## Mo1 S6 W2, freestanding sheet, in-plane ε_xx = ε_yy = +0.5%
DFT (PBEsol) results
EA: 4.06 eV

## platinum ditelluride, freestanding sheet
DFT (PBEsol) results
EA: 4.05 eV

## Hf1 S4 Sn1, freestanding sheet
DFT (PBE) results
EA: 6.25 eV

## VSe2, sheet
MS2 results
EA: 5.27 eV

## Sb2STe2, sheet
r2SCAN+D3(BJ) results
remark: doubtful
EA: 3.98 eV

## ordered Sn0.5Ge0.5Se, freestanding sheet
hybrid DFT (HSE06) results
remark: doubtful
EA: 3.06 eV

## Ge1 S4 Sb2, freestanding sheet, in-plane ε_xx = ε_yy = +0.5%
optB88-vdW results
remark: doubtful
EA: 5.12 eV

## ordered ScSbS1.5Te1.5, freestanding sheet
HSEsol results
remark: doubtful
EA: 4.09 eV

## Bi1 Sb3 Te6, freestanding sheet, in-plane ε_xx = ε_yy = +1%
RPBE+D3 results
EA: 4.17 eV

## tin selenide, freestanding sheet, in-plane ε_xx = ε_yy = -2%
DFT (PBE) results
remark: doubtful: the k-points may have missed a band edge, or a crossing of bands
EA: 3.20 eV

## CdBr2, sheet, +0.75% biaxial strain in its plane
DFT (PBE) results
EA: 4.11 eV

## Au1 Cu1 F2 O4, freestanding sheet
DFT (PBEsol) results
EA: 5.50 eV

## indium(III) telluride, freestanding sheet
hybrid DFT (HSE06) results
EA: 3.88 eV

## Mo1 S1 Te1, freestanding sheet, in-plane ε_xx = ε_yy = -1.5%
DFT (PBE) results
remark: doubtful
EA: 3.28 eV

## HfS2, sheet
DFT (PBE) results
EA: 5.09 eV

## Br1 Ge2 P1, freestanding sheet, uniaxially strained by -2.4% along a shortest lattice vector
HSE06@PBE results
EA: 4.13 eV

## ferric chloride, freestanding sheet
DFT (PBE) results
remark: not the ground state
EA: 6.78 eV

## ordered Zr0.5Ti0.5S3, freestanding sheet, in-plane ε_xx = ε_yy = +4.5%
hybrid DFT (HSE06) results
remark: doubtful
EA: 4.82 eV

## Mg1 O3 Sn2, freestanding sheet, uniaxially strained by +4% along a shortest lattice vector
HSE06@PBE results
EA: 2.28 eV

## Hf3 Se5 Te1, freestanding sheet, uniaxially strained by +0.8% along a shortest lattice vector
HSE06@PBE results
EA: 4.51 eV

## Hf1 Se1 Te1, freestanding sheet
DFT (PBE) results
remark: doubtful
EA: 5.13 eV

## In1 Sb1 Te3, freestanding sheet, in-plane ε_xx = ε_yy = +0.8%
PBE+D3(BJ) results
remark: doubtful
EA: 4.92 eV

## Mo1 S1 Se1, freestanding sheet
HSE06@PBE results
EA: 3.42 eV

## Pt1 S6 Ti1 Zr1, freestanding sheet, in-plane ε_xx = ε_yy = +0.75%
PBE+SOC results
EA: 5.29 eV

## O4 Pb1 Sn3, freestanding sheet, -0.8% in-plane uniaxial strain perpendicular to the shortest lattice vector
optB86b-vdW results
remark: doubtful
EA: 2.89 eV

## CuTe2Br, sheet, on the lattice of CuTe2Cl
DFT (PBEsol) results
EA: 4.14 eV

## ordered W0.5Mo0.5Te2, freestanding sheet
LAK results
EA: 3.42 eV

## antimony trisulfide, freestanding sheet, in-plane ε_xx = ε_yy = +1.5%
PBE0@PBE results
EA: 3.73 eV

## MoTe2, sheet
DFT (r2SCAN) results
EA: 3.93 eV

## platinum disulfide, freestanding sheet, in-plane ε_xx = ε_yy = +1%
DFT (PBEsol) results
EA: 4.63 eV

## Bi1 In1 Se3, freestanding sheet, in-plane ε_xx = ε_yy = +1.5%
DFT (PBEsol) results
remark: doubtful
EA: 4.82 eV

## indium monosulfide, freestanding sheet, uniaxially strained by +3% along a shortest lattice vector
HSE06@PBE results
EA: 4.29 eV